{"compound": "rhombohedral Ag4LaMg2Ca", "space_group": "R-3m", "system": "neutral vacant La site, cell size N_atoms = 32", "method": "DFT-LDA", "N(E) within ~0.4 eV of E_F [states/eV per atom]": 0.527}
{"compound": "tetragonal Ga2AgSe4", "space_group": "I-4", "system": "Ge incorporated on the Ga sublattice (site 1 of 2), on 1 of 10 sublattice sites", "method": "vdW-DF3-opt2", "N(E) within ~0.4 eV of E_F [states/eV per atom]": 0.589}
{"compound": "Fe2CoPd3Ni2", "space_group": "R3m", "method": "DFT (r2SCAN)", "N(E) within ~0.4 eV of E_F [states/eV per atom]": 0.913, "spin polarization ratio near the Fermi energy [%]": -63.72, "maximum spin magnetic moment on a single atom [Bohr magnetons]": 3.048}
{"compound": "trigonal OsHfP", "space_group": "P31m", "system": "S incorporated on the P sublattice (next to 6 Hf and 3 Os), on 1 of 9 sublattice sites", "method": "SCAN+rVV10", "N(E) within ~0.4 eV of E_F [states/eV per atom]": 0.402}
{"compound": "Sr2PtZn3Ga4", "space_group": "P-4m2", "method": "rVV10", "N(E) within ~0.4 eV of E_F [states/eV per atom]": 0.451}
{"compound": "hexagonal RuY3Mg7", "space_group": "P6_3/mmc", "method": "hybrid DFT (HSE06)", "N(E) within ~0.4 eV of E_F [states/eV per atom]": 0.518}
{"compound": "Ir3CuAl4", "space_group": "P4/mmm", "system": "neutral N interstitial, 32-atom cell", "method": "r2SCAN+D3(BJ)-ATM", "remark": "doubtful: the average over energy may be far from the value at the Fermi level itself, and can even change the other way", "N(E) within ~0.4 eV of E_F [states/eV per atom]": 0.190}
{"compound": "orthorhombic BiSb3SeTe5", "space_group": "Imm2", "method": "DFT (r2SCAN)", "N(E) within ~0.4 eV of E_F [states/eV per atom]": 0.556}